Computed values

LaRuH6 (P2/c), (010) surface; r2SCAN meta-GGA; surface energy per unit area 0.3 J m⁻²
NbOScSe₃ (P1̄, No. 2); r²SCAN+rVV10 (remark: the magnetic order is undecided); maximum atomic magnetic moment μ_max 0.55 Bohr magnetons; saturation magnetization 0.06 T; absolute spin polarisation at the Fermi level 41 %; E(lowest non-FM order) − E(FM) 0.0 meV per magnetic atom
FeCoPt2 (I4/mmm); r2SCAN meta-GGA; magnetization μ_0M (r2SCAN) 1.27 T; self-consistent r2SCAN anisotropy field 20.2 T; upper bound on (BH)_max from self-consistent r2SCAN 321 kJ/m³; self-consistent magnetic hardness factor κ at the r2SCAN level 2.82
Fe₃O₈Tc (201̄) (C2, No. 5); r2SCAN meta-GGA; surface energy per unit area 0.4 J m⁻²
La₂O₅Sn (Pccn, No. 56); r²SCAN+rVV10; magnetization M 0.0 μ_B/atom
AlNO₄ (I4̄, No. 82); r²SCAN+rVV10; atomic volume 11 Å^3/atom
AgScSe₅Zn₃ (P3m1, No. 156); r²SCAN+rVV10; ρ_calc 5.58 g cm⁻³; formation energy with respect to competing phases 24 meV atom⁻¹; cohesion energy 3.58 eV per atom
LaY2AlO6 (Cmc21); r2SCAN meta-GGA; modulus of elasticity in shear 59 GPa; modulus of elasticity 155 GPa
BSc₃Se₆ (C2/m, No. 12); r²SCAN+rVV10; ρ_calc 4.39 g cm⁻³; formation energy with respect to competing phases 84 meV atom⁻¹; cohesion energy 4.96 eV per atom
GaMn₃SiTe₆ (P31c, No. 159); r2SCAN meta-GGA; atomic volume 28 Å^3/atom
Al2TeSe (P63mc); r²SCAN+rVV10; modulus of elasticity in shear 17 GPa; modulus of elasticity 42 GPa
BaSb₂ (P2₁/m, No. 11); r²SCAN+rVV10; calculated band gap 0.0 eV
As₃Ta₄ (I4̄3d, No. 220); r2SCAN meta-GGA; magnetization M 0.0 μ_B/atom
InMo₃N₅ (P4/mmm, No. 123); r2SCAN meta-GGA; ρ_calc 6.74 g cm⁻³; formation energy with respect to competing phases 318 meV atom⁻¹; cohesion energy 4.94 eV per atom; DOS at EF 0.29 per eV per atom
cubic Laves phase CaNi₂ (100); r2SCAN meta-GGA; work function Φ 3.1 eV
Y4MgFe (F-43m), double counting: fixed, bands: r2scan, kelvin: 600; r²SCAN+DMFT at 600 K with a fixed double counting, paramagnetic; calculated paramagnetic-phase band gap from dynamical mean-field theory 0.0 eV; DMFT mass renormalization 1.16; γ per formula unit (DMFT) 24.4 mJ/(mol K²); largest screened local moment along one axis from paramagnetic DMFT 0.53 Bohr magnetons; largest equal-time local moment ⟨m_z²⟩^(1/2) from dynamical mean-field theory (DMFT) 1.84 Bohr magnetons
AlIrMn₃ (021) (P2₁2₁2₁, No. 19); r2SCAN meta-GGA; work function Φ 4.0 eV
TlSbSeS (P21/m); HSE06 hybrid DFT; calculated band gap 0.7 eV
Cu₂PSe₄ (I4̄2m, No. 121); r²SCAN+rVV10; magnetization M 0.0 μ_B/atom
Li₄Nb₂Ni₃O₁₆Pd₃ (P1, No. 1); r²SCAN+DMFT at 600 K, paramagnetic; largest equal-time local moment ⟨m_z²⟩^(1/2) from dynamical mean-field theory (DMFT) 1.90 Bohr magnetons; largest screened local moment along one axis from paramagnetic DMFT 1.86 Bohr magnetons; DMFT band gap in the paramagnetic phase 1.7 eV
Al₄Fe₂NiPd (R3̄m, No. 166); r²SCAN+rVV10; maximum atomic magnetic moment μ_max 1.71 Bohr magnetons; saturation magnetization 0.00 T; absolute spin polarisation at the Fermi level 0.00 %; E(lowest non-FM order) − E(FM) -106 meV per magnetic atom
Mo₅N₆ (P6₃/mcm, No. 193); r2SCAN meta-GGA; calculated band gap 0.0 eV
K₃Ni₃O₁₇SiTa₃ (P3m1, No. 156); r2SCAN meta-GGA; ρ_calc 6.53 g cm⁻³; cohesion energy 5.64 eV per atom
Se₃Sn₂ (Pnma, No. 62); r²SCAN+rVV10; ρ_calc 5.84 g cm⁻³; formation energy with respect to competing phases 6 meV atom⁻¹; cohesion energy 3.46 eV per atom
H₁₃Sr₂Th₄ (Pmm2, No. 25); r2SCAN meta-GGA; atomic volume 13 Å^3/atom
LaO₁₂Ti₇ (Pca2₁, No. 29); r²SCAN+U; maximum atomic magnetic moment μ_max 0.75 Bohr magnetons; saturation magnetization 0.35 T; E(lowest non-FM order) − E(FM) 4 meV per magnetic atom
Br₆CCs₇N (R3, No. 146); r2SCAN meta-GGA; calculated band gap 5.3 eV
C₂NdO₆ (C2/c, No. 15); r2SCAN meta-GGA (remark: 4f moments left out); magnetization M 0.1 μ_B/atom
La₂MgPtSe₅ (P2₁, No. 4); r²SCAN+rVV10; atomic volume 25 Å^3/atom
Cu₂O₅Ru₂ (P1̄, No. 2); r2SCAN meta-GGA; formation energy -0.8 eV per atom
Cs₈In₆O₂₆Si₇ (P1, No. 1); r²SCANh; atomic volume 17 Å^3/atom
Fe₂Ti (P6₃/mmc, No. 194); PBEsol+DMFT at 600 K with a fixed double counting, paramagnetic; calculated paramagnetic-phase band gap from dynamical mean-field theory 0.0 eV; DMFT mass renormalization 1.90; γ per formula unit (DMFT) 23.7 mJ/(mol K²); largest equal-time local moment ⟨m_z²⟩^(1/2) from dynamical mean-field theory (DMFT) 1.99 Bohr magnetons; largest screened local moment along one axis from paramagnetic DMFT 0.83 Bohr magnetons